Gd3AlC (space group Pm-3m) (-1.2% biaxial strain in the (001) plane) was studied in HSEsol (remark: without LO-TO splitting), where its maximum zone-center phonon frequency (no LO-TO splitting) equals 275 cm-1.
hexagonal Ta2Sn (space group P6_3/mmc, no. 194) (on the lattice of Ta2Al) was studied in PET-OMat-S (machine-learned potential) (remark: without LO-TO splitting), where its maximum zone-center phonon frequency (no LO-TO splitting) equals 245 cm-1.
Within PBEsol, hexagonal Ti3Ir2NiZn3 (space group P-62m, no. 189) (remark: without LO-TO splitting) is found to have a maximum zone-center phonon frequency (no LO-TO splitting) of 290 cm-1.
hexagonal NaIrTe2 (space group P6_3/mmc, no. 194) (-0.75% biaxial strain in the (0001) plane) was studied in r2SCAN (remark: without LO-TO splitting), where its maximum zone-center phonon frequency (no LO-TO splitting) equals 185 cm-1.
Within PBEsol, tetragonal Mg2AgInSe4 (space group I-42m, no. 121) (at 2 GPa) (remark: without LO-TO splitting) is found to have a maximum zone-center phonon frequency (no LO-TO splitting) of 295 cm-1.
monoclinic CsRb2NbSe3Te (space group Cm, no. 8) (+3% uniaxial strain along [010]) was studied in HISS (remark: without LO-TO splitting), where its maximum zone-center phonon frequency (no LO-TO splitting) equals 329 cm-1.
Within r2SCAN, BaAu2 (space group P6/mmm) (on the lattice of BaCu2) (remark: without LO-TO splitting) is found to have a maximum zone-center phonon frequency (no LO-TO splitting) of 212 cm-1.
Within PET-OMat-S (machine-learned potential), tetragonal HfScInAl (space group I4/mmm, no. 139) (remark: without LO-TO splitting) is found to have a maximum zone-center phonon frequency (no LO-TO splitting) of 289 cm-1.